DFT-PBE predicts that Li2HfO3 [C2/c] (remark: doubtful) has a directionally averaged hole effective mass (harmonic mean) of 1.232 m_e. DFT-PBEsol predicts that cesium monosilicide (CsSi) [I4$_{1}$/acd] (+2.25% equibiaxial strain in (100)) has a directionally averaged hole effective mass (harmonic mean) of 1.228 m_e, an energy relative to the unstrained structure of 2.900 meV/atom and an average in-plane stress (σ$_{xx}$ + σ$_{yy}$)/2 (tensile > 0) of 0.574 GPa. DFT (LDA) predicts that a free-standing 2D crystal of aurous chloride (AuCl) has a directionally averaged hole effective mass (harmonic mean) of 0.531 m_e. DFT-PBE gives SnSrNa$_{2}$O$_{4}$ [P-6m2] a directionally averaged hole effective mass (harmonic mean) of 2.818 m_e.